Calculated properties

cubic Cd3PbS4 (Pm-3m, no. 221); DFT (LDA); DOS within ~0.4 eV of EF: 0.126 states/eV per atom; ΔE_mix vs. Fm-3m PbS and Fm-3m CdS: 55.62 meV per atom
Ir2Ni (Pnma), (001) surface, 11.8 Å film; HISS (remark: doubtful: it includes the strain energy of another functional's geometry); surface energy: 2.78 J/m^2
tetragonal ordered Mg0.5Hg0.5S (I-42d, no. 122), V_Hg^{×} center, 40-atom cell, from the pure elements; PET-OMat-S (machine-learned potential); formation energy: 2.89 eV
roquesite (copper indium sulfide), Lu_In center, 1 in 8; vdW-DF-cx; calculated maximum gap around the Fermi energy: 0.422 eV; calculated energy gap between occupied and unoccupied states: 0.422 eV; vs expt.: undoped CuInS2 (chalcopyrite, I-42d): band gap = 1.55 eV
monoclinic Y5Ge4 (C2/m, no. 12); optB88-vdW (remark: doubtful: it includes the strain energy of another functional's geometry); ΔHf: -0.84 eV per atom
trigonal ZrTaC2 (P3m1, no. 156), Pb_Ta center (site 2 of 3), 1 in 9; r²SCAN+SOC; DOS within ~0.4 eV of EF: 0.269 states/eV per atom
orthorhombic Ti2Ru3RhAl2 (Pmm2, no. 25), Ni_Ru center (next to 2 Al, 2 Rh, 4 Ru and 6 Ti), 1 in 12; r²SCAN+rVV10 (remark: doubtful: it includes the strain energy of another functional's geometry); substitutional energy: 0.56 eV
cubic MgNbCo2(1 1 0) surface (Fm-3m, no. 225), 10.6 Å film; r²SCAN+rVV10; magnetic moment: 0.36 μB/atom
CaZn2Al2, slab cut parallel to the (100) plane, about 8 Å thick, with Ga for the outermost Al; DFT (LDA); calculated VBM–CBM gap: 0.00 eV
InGa5TeSe5, neutral Se vacancy (site 1 of 5) in a sheet, 36-atom cell, from the pure elements; r²SCAN+rVV10; formation energy: 2.79 eV
L12 Pt3Ag (Pm-3m, no. 221), Ni_Ag center, 1 in 8; DFT-r2SCAN; cell parameter a: 3.956 Å; ⟨d⟩ from the doped site to its 12 NNs: 2.746 Å; volume change per atom: -1.121 %
hexagonal Laves phase YOs2, Ca_Y center, 25% Ca; DFT-r2SCAN (remark: doubtful); c lattice constant: 8.897 Å
rhombohedral ScMoO2(10-10) surface (R-3m, no. 166), 4.4 Å film; DFT (LDA) (remark: doubtful); DOS within ~0.2 eV of EF: 0.301 states/eV per atom
tetragonal Hf4MoPd3(1 1 0) surface (P4/mmm, no. 123), 9.2 Å film; DFT-r2SCAN; surface energy: 1.83 J/m^2
rhombohedral Ca2AgO6I (R3, no. 146), Pt_Ag center, 1 in 4; DFT-HSE06; calculated maximum gap around the Fermi energy: 1.456 eV; calculated energy gap between occupied and unoccupied states: 1.456 eV; net spin magnetisation per cell: 1 Bohr magnetons; largest atomic spin magnetic moment: 0.699 Bohr magnetons
monoclinic KTlS(1 0 0) surface (P2_1/m, no. 11), 11.1 Å film; DFT (LDA); electron affinity χ: 2.25 eV
ScTi2Fe3 (P4/mmm), Ta substituting for Ti, 1 in 8; DFT-r2SCAN; substitutional energy: -0.16 eV
triclinic LaO2(1 0 0) surface (P-1, no. 2), 8.8 Å film; vdW-DF2; DOS within ~0.2 eV of EF: 0.592 states/eV per atom
tetragonal YZnNiGe2(1 0 0) surface (I-4m2, no. 119), 6.0 Å film; DFT-HSE06; calculated VBM–CBM gap: 0.00 eV
BeZn4S3Te2 (R3m), Ag substituting for Zn (site 3 of 4), 6.25% Ag; DFT-HSE06; calculated energy gap between occupied and unoccupied states: 0.000 eV
monoclinic Ba3Mg3CdAu4 (Cm, no. 8); DFT-r2SCAN; DOS within ~0.4 eV of EF: 0.524 states/eV per atom; ΔE_mix vs. Immm Ba3Mg4Au4 and Immm Ba3Cd4Au4: -6.185 meV per atom
rhombohedral Fr3K2AgSb2 (R-3m, no. 166); DFT-PBEsol (remark: doubtful); relative permittivity εr (electronic contribution, averaged over directions): 8.104; orientationally averaged refractive index in the long-wavelength limit: 2.847
monoclinic Ba2SiSe3S2 (Cm, no. 8); DFT-HSE06 (remark: doubtful: it includes the strain energy of another functional's geometry); ΔE_mix vs. Cm Ba2SiSe5 and Cm Ba2SiS5: 16.73 meV per atom
Ga2TeSe (C2/m), sheet, 3 layers; r²SCAN+D3(BJ); cleavage energy Ecl: 0.26 J/m^2